Calculated properties

Ta$_4$Pd in P-1, triclinic | r²SCAN | elastic Debye temperature: 263.4 K
Rb$_2$GeClBr$_3$ in Immm, orthorhombic | r²SCAN | elastic Debye temperature: 159.2 K
MgCd$_3$Zn$_2$Te$_6$ in Cm, monoclinic | PET-OMat-S (machine-learned potential) | elastic Debye temperature: 177.5 K
Li$_2$SiS$_3$ in Cmc2$_1$, orthorhombic | GGA-PBEsol | elastic Debye temperature: 355.1 K
Sc$_8$RuCu$_2$ in C2/m, monoclinic | GGA-PBEsol | elastic Debye temperature: 342.0 K
LuNiIn$_2$ in Cmcm, orthorhombic | r²SCAN | elastic Debye temperature: 267.9 K
YInSnBr$_6$ in P312, trigonal | GGA-PBEsol | elastic Debye temperature: 106.1 K
Na9TaV2Te12 in P3m1 | PET-MAD-S 1.6 (machine-learned potential) | elastic Debye temperature: 134.7 K